DFT results

Task: estimate the PBEsol on r²SCAN+rVV10 geometries result for rutile TiO2 with 2 Sc for Ti and 1 Mo for Ti in 16 formula units (lowest arrangement found, stress-free, space group Fmm2, the ideal rutile cell's axes a ≤ b) (remark: not checked against measurements; the rutile cell can't hold a distortion that may lower it; functionals give different space groups).
Answer: a-axis Born effective charge averaged over the Mo atoms 8.10 e, mean Born charge of molybdenum in the b direction 8.10 e, mean Born effective charge Z*cc of Mo 7.72 e, a-axis Born effective charge averaged over the O atoms -2.98 e, mean Born charge of oxygen in the b direction -2.98 e and mean Born effective charge Z*cc of O -3.59 e